Simulation summary

U2Mo (space group P6/mmm), (10-11) surface by DFT-LDA -> work function Φ 4.10 eV